DFT-r2SCAN run on SiC (F-43m), substitutional Nb on the Si site at the Si-core 30° Shockley partial, Burgers vector 1/6⟨112⟩, line along ⟨110⟩, glide plane (111), core structure: glide set, with its core atoms paired along the line, one defect per 12.3 Å of line finished: distance from Nb to its nearest atom (at the core, charge +1) = 2.03 Å, Löwdin charge of Nb (at the core, charge +1) = 1.23 e, distance of its best site from the core's centre (charge +1) = 2.5 Å, excess Voronoi volume of its best site in the clean core (charge +1) = 5.8 %